Sr4BiTe2Br (I4/mmm), (100) surface, 13.2 Å film by HISS+SOC → E_vac − E_VBM 3.7 eV
Y₄AuAg₃ (P4/mmm, no. 123), neutral antisite Y on the Au sublattice (YAu), 32-atom supercell, elemental reference states by r²SCAN+SOC (remark: doubtful: it includes the strain energy of another functional's geometry) → E_form 3.4 eV
K₂BaMnV₂O₈ (P3̄m1, no. 164), neutral vanadium vacancy (Vac_V), 28-site supercell by r2SCAN → average outward displacement of the defect's nearest neighbors 0.309 Å, displacement d_max of the most displaced host atom 1.460 Å
gamma-H₄NI, nanosheet, 2 monolayers by r²SCAN+D3(BJ) → energy of cleavage 0.4 J/m2
Sr₂Pd₃AlSi₄ (C222, no. 21), Ag atom occupying a Pd lattice site (AgPd) (5-fold site), 1 in every 9 substituted by HSE06 → ΔE_sub 1.8 eV
TaMoSi (Pnma, no. 62), (1 0 0) surface plane, 10.2 Å thick film by r2SCAN → E_vac − EF 3.5 eV
BaLaFeBiO6 (Cm), neutral O vacancy (site 2 of 4), 30-atom cell by PBEsol → mean density of states in a window of roughly ±0.4 eV centred on EF 0.260 states/eV per atom, spin polarization near EF -37.71 %, net spin magnetization integrated over the cell 11.96 μ_B, largest local magnetic moment (spin contribution) 3.480 μ_B
AgZn₂AlSe₄ (I4̄2m, no. 121), (1 0 0) surface plane, 11.5 Å thick film by vdW-DF-cx (remark: doubtful: it includes the strain energy of another functional's geometry) → surface energy σ 0.8 J/m2
In₂AlNP₂ (Imm2, no. 44), (0 1 0) surface plane, 5.9 Å thick film by r2SCAN → surface energy σ 1.0 J/m2
FrRuF₆ (R3̄m, no. 166), (112̄0) surface plane, 12.2 Å thick film by r²SCAN+D3(BJ) → largest local magnetic moment (spin contribution) 1.838 μ_B
Ca₆Pd₅ (C2/m, no. 12) by r2SCAN → cell parameter a 8.595 Å, unit-cell edge length b 14.88 Å, c 4.953 Å
FeCoPtNi (R3m, no. 160) by r2SCAN → cell volume per atom 13 Å³/atom
Sc3Cu2Al7 (C2/m), Si substituting for Al (6-fold site), 1 in 21 by PBEsol → ΔE_sub -0.1 eV
MnP-type vanadium monosulfide, (0 1 0) surface plane, 7.9 Å thick film by PBEsol → E_vac − EF 4.4 eV
IrBiSe (P2₁/c, no. 14), (0 0 1) surface plane, 9.5 Å thick film by r2SCAN → mean distance to the closest neighbouring atom 2.501 Å, film thickness t from the outermost nuclear positions 7.925 Å, separation of the closest pair of atoms 2.362 Å
Cs2BaI4 (C2/m), (010) surface, 12.7 Å film by r2SCAN → surface energy σ 0.2 J/m2